Computed values

Compound	Case	Functional	Remark	Hf 4f core-electron binding energy (CEBE) minus its mean inside the monoclinic HfO2 without the defect [eV]
amorphous SiO2 with a monoclinic HfO2(001) overlayer	Hf atom (bonded to 7 O at 1.93 to 2.63 Å and 1 H at 1.96 Å; bonded to the added H; 1.3 Å into the monoclinic HfO2 from the interface) at interstitial H (charge -1; 1.2 Å into the monoclinic HfO2 from the interface) in a stack	HSE06 ΔSCF	atoms' shifts narrowly missed their lab check; one small model of the interface; the frozen core made Hf's shifts 21% too large in test molecules	-0.77